Simulation summary

crystal; symmetry; system; method; remark; result; experimental value
MgLa2NbO6; R-3, No. 148; -; SevenNet-0 (machine-learned potential); -; E_form -3.04 eV per atom; -
MgYAu2; P4/mmm; (110) surface, 7.2 Å film; DFT-HSE06; -; theoretical band-gap energy 0.00 eV; -
CePd2Si2; I4/mmm; (100) surface, 6.2 Å film; DFT-r2SCAN; -; magnetic moment 0.21 μ_B/atom; -
Mg4FeRh5; P4/mmm; (101) surface, 12.0 Å film; DFT-HSE06; doubtful: it includes the strain energy of another functional's geometry; surface formation energy 1.98 J/m^2; -
Rh2Si; Pnma, No. 62; Al incorporated on the Si sublattice (Al_Si), 1 out of 8; DFT-r2SCAN; -; N(E) within ~0.4 eV of EF 0.632 states/eV per atom; -
Ti2Si5C7; R3m; P substituting for Si (site 2 of 5), 20% P; BLYP; doubtful: the moment doesn't fit the electron count, so bands are partly filled on this k-mesh; "total spin magnetic moment of the cell 0.705 μB; largest on-site spin moment 0.404 μB"; -
Hf3S4Te2; C2/m, No. 12; -; rVV10; -; "N(E) within ~0.2 eV of EF 0.155 states/eV per atom; Hill-averaged shear modulus GH 19.31 GPa; E_Hill 47.34 GPa; ν (Hill average) 0.226"; -
Ca4Mg4Si3Ge; I4mm, No. 107; -; DFT-HSE06; -; theoretical band-gap energy 0.50 eV; -
ilmenite-type MgGeO3; R-3; -; SCAN; -; E_form -2.42 eV per atom; MgGeO3 (phase not stated): formation enthalpy = -1208.3 kJ/mol (298 K)
Ni5In; Cmmm, No. 65; (100)-oriented surface, slab thickness = 7.3 Å; DFT-r2SCAN; -; "N(E) within ~0.2 eV of EF 1.013 states/eV per atom; spin polarization near EF -60.88 %; largest on-site spin moment 0.803 μB"; -
Ca3Mg4La; P4/mmm, No. 123; (110)-oriented surface, slab thickness = 8.3 Å; DFT-r2SCAN; -; electron work function 3.18 eV; -
Sc2Co3Al; R-3m, No. 166; Si incorporated on the Al sublattice (Si_Al), 1 out of 4; DFT-HSE06; -; N(E) within ~0.4 eV of EF 0.617 states/eV per atom; -
GaAlPSb; Pm, No. 6; Se incorporated on the Sb sublattice (Se_Sb) (site 2 of 2), 1 out of 8; DFT-r2SCAN; -; "a-axis lattice constant 5.736 angstrom; unit-cell parameter b 4.120 angstrom; cell length c 8.184 angstrom; mean distance between the dopant and its 4 nearest neighbours 2.590 angstrom; ΔV_atom/V_atom -0.945 %"; -
silver tricyanomethanide; Ima2, No. 46; -; r2SCAN+D4; -; average volume per atom 15.0 A^3/atom; -
LaAuAsH; P3m1, No. 156; (11-20)-oriented surface, slab thickness = 10.8 Å; DFT-PBEsol; -; surface formation energy 0.89 J/m^2; -
Cd2HgTe3; Pmn21, No. 31; (100)-oriented surface, slab thickness = 9.2 Å; GAM; -; electron affinity (EA) 3.95 eV; -